When a Ga atom (bonded to 4 O; 3.76 Å from the defect) at an O vacancy holding one H (charge -1; as H on metal; the missing O was bonded to 2 In and 1 Ga; nearest metals Ga at 1.7 Å, In at 1.9 Å, Ga at 3.3 Å, Zn at 3.6 Å and In at 3.7 Å) in a-InGaZnO₄ (low density, 4.75 g/cc) is calculated with r²SCAN (remark: such values missed their lab check; a learned potential made the glass; it may ionize in a larger cell; metals trap two of the electrons, and in HSE06 such forms are almost never as stable as charge +1), the quadrupole coupling C_Q of ⁷¹Ga is -27.6 MHz and the field-gradient asymmetry η is 0.66.